Simulation summary

[PET-OMat-S (machine-learned potential)] SnInAg2 in P21/m, (010) slab, slab thickness = 7.4 Å: surface formation energy = 0.4 J/m2
[DFT (PBEsol)] PdCo in R-3m, (11-20) slab, slab thickness = 7.9 Å: surface formation energy = 2.1 J/m2
[DFT (PBEsol)] NbSiAs in P4/nmm, (100) surface, 10.4 Å film: surface formation energy = 2.1 J/m2
[SevenNet-l3i5 (machine-learned potential)] CuAg2Co in Ama2, (100) slab, slab thickness = 6.5 Å: surface formation energy = 0.9 J/m2
[PET-OMAD-S (machine-learned potential)] L12 Au3Ni in Pm-3m, (111) surface, 6.9 Å film: surface formation energy = 1.2 J/m2
[DFT (PBE)] AuPt in P4/mmm, (110) slab, slab thickness = 10.1 Å: surface formation energy = 1.3 J/m2
[MACE-MPA-0 (machine-learned potential)] zircon-type ScAsO4, (110) slab, slab thickness = 9.7 Å: surface formation energy = 0.7 J/m2
[MS2] rock-salt CaSe, (110) slab, slab thickness = 12.5 Å (remark: doubtful: it includes the strain energy of another functional's geometry): surface formation energy = 0.9 J/m2
[r2SCAN+D3(BJ)-ATM] ordered ZnS0.6Se0.4 in R3m, (11-20) slab, slab thickness = 7.7 Å (remark: doubtful: it includes the strain energy of another functional's geometry): surface formation energy = 0.6 J/m2
[r2SCAN+SOC] PaC2 in I4/mmm, (001) slab, slab thickness = 9.1 Å (remark: doubtful: it includes the strain energy of another functional's geometry): surface formation energy = 1.7 J/m2
[DFT (PBEsol)] VMn in Pm-3m, (110) surface, 4.0 Å film (remark: doubtful: it includes the strain energy of another functional's geometry): surface formation energy = 3.3 J/m2
[DFT-LDA] hcp Rh, (0001) slab, slab thickness = 6.5 Å: surface formation energy = 2.7 J/m2
[SevenNet-l3i5 (machine-learned potential)] SrNi2As2 in I4/mmm, (100) surface, 4.2 Å film: surface formation energy = 0.8 J/m2
[MACE-MPA-0 (machine-learned potential)] In5AlN6 in P31m, (10-10) slab, slab thickness = 15.8 Å: surface formation energy = 1.3 J/m2
[DFT (PBEsol)] wurtzite GaP, (11-20) slab, slab thickness = 3.8 Å: surface formation energy = 0.7 J/m2 [experiment: GaP (F-43m): surface energy = 1.5 J/m² (single crystal, (110) face, indentation bend fracture)]
[PET-OMat-S (machine-learned potential)] AlSc3 in Pm-3m, (111) slab, slab thickness = 5.1 Å: surface formation energy = 1.2 J/m2
[DFT (PBEsol)] Cd3Ca in Pm-3m, (111) slab, slab thickness = 7.9 Å: surface formation energy = 0.6 J/m2
[PW91] ε-SnCu3 in Pmmn, (100) slab, slab thickness = 8.4 Å (remark: doubtful: it includes the strain energy of another functional's geometry): surface formation energy = 0.7 J/m2
[PET-MAD-S 1.6 (machine-learned potential)] Mg2Sb3 in P-3m1, (11-20) surface, 9.6 Å film: surface formation energy = 0.4 J/m2
[PET-OMat-S (machine-learned potential)] AlGaPSb in R3m, (11-20) slab, slab thickness = 4.1 Å: surface formation energy = 0.4 J/m2
[RPBE+D3] Ag, (111) slab, slab thickness = 12.0 Å (remark: doubtful: it includes the strain energy of another functional's geometry): surface formation energy = 1.2 J/m2 [experiment: Ag (Fm-3m): mean surface energy = 1.14 J/m²]
[DFT (PBEsol)] TaRu2Al in P4/mmm, (110) surface, 4.4 Å film: surface formation energy = 2.6 J/m2
[DFT (PBE)] WC-type VN in P-6m2, (11-20) slab, slab thickness = 6.8 Å (remark: doubtful: it includes the strain energy of another functional's geometry): surface formation energy = 3.3 J/m2
[DFT (PBE)] ferroelectric NbLiO3 in R3c, (11-20) slab, slab thickness = 7.7 Å (remark: doubtful: it includes the strain energy of another functional's geometry): surface formation energy = 1.0 J/m2